Simulation summary

| Compound | Symmetry | Case | Method | Remark | Result |
|---|---|---|---|---|---|
| bixbyite In₂O₃ | - | Tc at the In position, charge +2, spin 1, on the In site with 6 O at a mean 2.19 Å, about C2 symmetry, nucleus: Tc with 6 O at 1.90 to 2.13 Å, part of the defect and with the most spin | r²SCAN on HSE06 geometries | not checked against measurements | quadrupole coupling eQVzz/h of ⁹⁹Tc 37.5 MHz |
| wurtzite AlN | P6₃mc | Tc at the Al position, charge -2, spin 2, about Cs symmetry, nucleus: Tc with 4 N at 2.13 to 2.28 Å, part of the defect and with the most spin | DFT-HSE06 | not checked against measurements | quadrupole coupling eQVzz/h of ⁹⁹Tc 34.2 MHz; field-gradient asymmetry η 0.23 |